First-principles data

| compound | symmetry | functional | alloy formation enthalpy from the R3m parent compounds ZnGePAs and ZnGePSb [meV/atom] |
|---|---|---|---|
| Zn3Ge3P3Sb2As | Cm | HSE06 | -0.482 |